In$_{3}$Pd$_{2}$ (P-3m1), under biaxial strain of -2% in the (10-10) plane | r2SCAN (remark: doubtful) | energy difference ΔE with respect to the unstrained lattice: 9.622 meV per atom
ordered Bi$_{2}$S$_{1.5}$Te$_{1.5}$ (Cm), under biaxial strain of -3% in the (0001) plane | rev-vdW-DF2 (remark: doubtful: it relaxed to a cell whose proportions differ from the given one's by over 8%) | energy difference ΔE with respect to the unstrained lattice: 13.99 meV per atom | average in-plane normal stress (+ tensile, − compressive): -2.551 GPa
MgHfN2 (P3m1), -1% biaxial strain in the (11-20) plane | PET-MAD-S 1.6 (machine-learned potential) | energy difference ΔE with respect to the unstrained lattice: 3.035 meV per atom | average in-plane normal stress (+ tensile, − compressive): -3.967 GPa
AlPt$_{7}$ (Fm-3m), [111] axis strained uniaxially by +1% | GFN1-xTB (tight binding) | energy difference ΔE with respect to the unstrained lattice: 0.150 meV per atom | uniaxial stress σ (positive in tension): 0.474 GPa
kyanite (Al$_{2}$SiO$_{5}$), [100] axis strained uniaxially by -2.4% | PET-OMAD-S (machine-learned potential) | energy difference ΔE with respect to the unstrained lattice: 5.712 meV per atom | uniaxial stress σ (positive in tension): -8.329 GPa
Ni$_{2}$Fe$_{3}$ (P4/mmm), ε = +1.6% along [100], all other strain components zero | MACE-MPA-0 (machine-learned potential) | energy difference ΔE with respect to the unstrained lattice: 2.671 meV per atom | uniaxial stress σ (positive in tension): 4.554 GPa
ZnCd$_{3}$S$_{3}$Te (P3m1), [11-20] axis strained uniaxially by -1% | N12 | energy difference ΔE with respect to the unstrained lattice: 0.375 meV per atom | uniaxial stress σ (positive in tension): -0.435 GPa
BiCu$_{2}$AgF$_{8}$ (I-4), [110] axis strained uniaxially by -2.4% | r2SCAN | energy difference ΔE with respect to the unstrained lattice: 2.677 meV per atom | uniaxial stress σ (positive in tension): -2.444 GPa
SnPt$_{8}$ (I4/mmm), +1.6% biaxial strain in (110), no Poisson relaxation | r2SCAN (remark: doubtful) | energy difference ΔE with respect to the unstrained lattice: 12.69 meV per atom
Mn2Fe9Co (P-6m2), -4.5% uniaxial strain along [0001], other dimensions held | PET-OMat-S (machine-learned potential) | energy difference ΔE with respect to the unstrained lattice: 33.72 meV per atom | uniaxial stress σ (positive in tension): -25.77 GPa
BiIn$_{5}$Ag$_{2}$Ni$_{2}$ (P3m1), under biaxial strain of -1.5% in the (0001) plane | SevenNet-0 (machine-learned potential) | energy difference ΔE with respect to the unstrained lattice: 2.028 meV per atom | average in-plane normal stress (+ tensile, − compressive): -1.048 GPa
SnAg$_{3}$Pt$_{4}$ (I4/mmm), under biaxial strain of -2.4% in the (110) plane | PBEsol | energy difference ΔE with respect to the unstrained lattice: 14.79 meV per atom | average in-plane normal stress (+ tensile, − compressive): -6.009 GPa
AlWO$_{4}$ (Cmmm), ε = +1.5% along [010], all other strain components zero | PET-OMAD-S (machine-learned potential) | energy difference ΔE with respect to the unstrained lattice: 3.070 meV per atom | uniaxial stress σ (positive in tension): 6.138 GPa
gray antimony (Sb), sheared by +4.5% between the [11-20] and [0001] axes | BEEF-vdW | energy difference ΔE with respect to the unstrained lattice: 4.470 meV per atom | shear stress σ$_{s}$: 0.904 GPa
Cu$_{2}$BaO$_{2}$ (I4$_{1}$/amd), [001] axis strained uniaxially by +1% | PBEsol | energy difference ΔE with respect to the unstrained lattice: 0.471 meV per atom | uniaxial stress σ (positive in tension): 1.025 GPa
MnCuRbTe$_{2}$ (I-4m2), ε = +2.4% along [001], all other strain components zero | MACE-MPA-0 (machine-learned potential) | energy difference ΔE with respect to the unstrained lattice: 1.725 meV per atom | uniaxial stress σ (positive in tension): 0.776 GPa